First-principles data

ZrP2 (Pnma, No. 62) by r²SCAN -> E_form -1.1 eV/atom
V12Sr19O49 (P3, No. 143), no spin by r²SCAN -> E_form -3.1 eV/atom
La2ON (R-3m, No. 166) by r²SCAN+rVV10 -> E_form -2.4 eV/atom
Pd3ScH4 (Pm-3m, No. 221) by r²SCAN -> E_form -0.3 eV/atom